First-principles data

We ran ωB97X-D3(BJ) on the gas-phase abstraction RhH(CO)4 + CF3 → Rh(CO)4 + CHF3 and found that its reacting Rh-H bond length in reactant 1 is 1.58 angstrom, its MBO(Rh–H) for the reacting bond in the first reactant is 0.78 and its Hirshfeld partial charge on the Rh atom of the first reactant is 0.16 e.
When the gas-phase ligand exchange Rh(hfac)(CO)2 + SiH2Cl2 → RhH(CO)2 + SiHCl2OC(CF3)(CHC(CF3)(O)) (hfac: hexafluoroacetylacetonate) is calculated with ωB97X-D3(BJ), the Rh-H distance (new bond, first product) is 1.52 angstrom, the Mayer bond order of the new Rh-H bond in the first product is 0.92, the Hirshfeld charge of Rh in the first product is 0.08 e, the r_Si–O (new bond in product 2) is 1.66 angstrom, the Mayer bond order (MBO) of the newly formed Si–O bond in the second product is 1.12 and the Si Hirshfeld charge (product 2) is 0.41 e.